crystal  symmetry  system  theory  Al–Al bond length (most elongated bond, 0% compressive strain) [angstrom]  Al–Al bond length (most elongated bond, 0.8% compressive strain) [angstrom]  Al–Al bond length (most elongated bond, 2% compressive strain) [angstrom]  Al–Al bond length (most elongated bond, 4% compressive strain) [angstrom]  Al–Al bond length (most elongated bond, 6% compressive strain) [angstrom]  Al–Al bond length (most elongated bond, 8% compressive strain) [angstrom]
Al3Sc  Pm-3m  Cu3Au-type (L1_2) structure, compressive loading along [110], other stress components fully relaxed  r2SCAN  2.887  2.890  2.896  2.906  2.914  2.921